Simulation summary

1. ordered CdSe0.6Te0.4 in R3m, +0.75% axial strain in the [0001] direction: MACE-MPA-0 (machine-learned potential) energy relative to the unstrained cell 0.291 meV/atom, uniaxial stress, positive in tension 0.381 GPa
2. HfNbSi in Ima2: PBEsol longitudinal speed of sound in a polycrystal 5.823 km/s, transverse speed of sound in a polycrystal 3.478 km/s, elastic Debye temperature 445.9 K
3. Li2Al2S3Se in C2: PET-OMat-S+D3(BJ) (machine-learned potential) elastic Debye temperature 363.8 K
4. TaTi3Ge2 in I4mm: optB88-vdW energy of formation -0.5 eV/atom
5. In4P2AsSb in P-4m2: r2SCAN shear modulus (Hill average) 29.09 GPa, Young's modulus (Hill average) 74.85 GPa, elastic constant C11 105.0 GPa, elastic constant C12 25.28 GPa, elastic constant C13 45.40 GPa
6. Zr2Ti2Ru in R-3m: MACE-MPA-0 (machine-learned potential) volume 18 Å³/atom
7. In5Ga2As3Sb4 in R3m: r2SCAN lowest optical phonon at the zone centre (negative if imaginary) 23.16 cm⁻¹, mean lattice thermal conductivity at 300 K 7.903 W/(m K), lattice thermal conductivity across the c axis at 300 K 8.643 W/(m K), mean lattice thermal conductivity at 300 K with a single isotope of each element 7.937 W/(m K)
8. SnSe2 in I-42d, -4.5% axial strain in the [110] direction: GAM lowest optical phonon at the zone centre (negative if imaginary) 37.30 cm⁻¹
9. Na2PbCdCl6 in R3, +1.5% axial strain in the [1-100] direction: PBEsol calculated smallest direct gap 3.628 eV
10. CaWO4 in P2/c, biaxial ε_∥ = -0.8%, (100) plane: vdW-DF-cx energy relative to the unstrained cell 0.934 meV/atom, mean in-plane stress, positive in tension -1.520 GPa
11. ordered Mg0.25Cd0.75O in P-43m, +1.5% axial strain in the [110] direction: HSE06 calculated smallest direct gap 1.790 eV, energy relative to the unstrained cell 0.775 meV/atom, uniaxial stress, positive in tension 1.091 GPa
12. In2Al2PSb2As in Pmm2: r2SCAN hole mass (harmonic mean over directions) 0.148 m_e, highest zone-centre vibration of the computed cell 367.5 cm⁻¹, energy of mixing from In2Al2PAs3 and In2Al2PSb3 in the Pmm2 structure 26.36 meV/atom